Calculated properties

Li-Ru-Al compound LiRu3Al4 (Pmmm, #47), (010)-oriented surface / r2SCAN / E_surf: 1.89 J/m²
SbAsSe3 (P21/c), (010) surface / r²SCAN+D4 / E_surf: 0.16 J/m²
BiNiVO5 (P-1), (100) surface / r²SCAN+U / E_surf: 0.51 J/m²
copper zinc titanium selenide Cu2ZnTiSe4 (Pmn21, #31), (110)-oriented surface / r2SCAN / E_surf: 0.26 J/m²
(001) tetragonal tungsten bronze Ba3Nb5O15 surface / r2SCAN / E_surf: 1.04 J/m²
strontium hafnium oxide Sr3Hf2O7 (Ccce, #68), (010)-oriented surface / r2SCAN / E_surf: 0.81 J/m²
zinc arsenide ZnAs2 (I4122, #98), (110)-oriented surface / r²SCAN+rVV10 / E_surf: 0.67 J/m²
Nb-Pd-Pt compound Nb6PdPt (Pm-3, #200), (110)-oriented surface / r2SCAN / E_surf: 2.73 J/m²
cesium bismuth fluoride CsBiF6 (R-3, #148), (01-12)-oriented surface / r2SCAN / E_surf: 0.13 J/m²
(102) S2SeTl surface (P1, #1) / r²SCAN+rVV10 / E_surf: 0.21 J/m²
Y7V8AsO32 (I-4), (100) surface / r2SCAN (remark: perhaps lowered by a distortion) / E_surf: 1.20 J/m²
scandium germanide Sc2Ge (Pnma, #62), (101)-oriented surface / r²SCAN+rVV10 / E_surf: 1.51 J/m²
(001) Ag2HgSSiTe3 surface (Cm, #8) / r²SCAN+rVV10 (remark: may be polar) / E_surf: 0.63 J/m²
Mn-Ni-Al compound MnNiAl2 (P4/mmm, #123), (103)-oriented surface / r2SCAN / E_surf: 1.80 J/m²
(110) double perovskite Ba2MoO6Y surface / r2SCAN / E_surf: 1.26 J/m²
V-Cr compound V3Cr2 (I4/mmm, #139), (001)-oriented surface / r2SCAN / E_surf: 2.45 J/m²
Sc-Mg-Ag compound Sc3MgAg4 (R-3m, #166), (01-15)-oriented surface / r2SCAN / E_surf: 1.26 J/m²
(10-12) CNPt2V4 surface (P-3m1, #164) / r2SCAN / E_surf: 2.26 J/m²
BiTaO4 (Pnna), (010) surface / r2SCAN (remark: may be polar) / E_surf: 1.56 J/m²
HfRe2 (P63/mmc), (10-10) surface / r2SCAN / E_surf: 3.02 J/m²
La-Au compound La2Au (Pnma, #62), (112)-oriented surface / r2SCAN / E_surf: 0.89 J/m²
Ga3AlN4 (Pmn21), (230) surface / r2SCAN / E_surf: 2.06 J/m²
magnesium mercury zinc selenide Mg2HgZn2Se5 (C2, #5), (30-2)-oriented surface / r²SCAN+rVV10 / E_surf: 0.52 J/m²
(0001) CCr2Ga MAX phase surface (P63/mmc, #194) / PBEsol / E_surf: 2.51 J/m²